Calculated properties

compound	functional	remark	nearest-neighbour distance to Cu at the saddle point for the most facile hop [angstrom]	elevation above the unadsorbed surface's outermost atom at the activated state of the easiest hop [angstrom]	Bader charge at the saddle point of the lowest-barrier hop [e]	adatom local spin magnetic moment, magnitude, by Hirshfeld analysis at the saddle of the minimum-barrier hop [μ_B]
single Mo adatom on Cu(111) with 0.25 ML Au substituted into the top layer	r2SCAN+rVV10	the added element's arrangement is assumed	2.42	1.89	0.55	4.26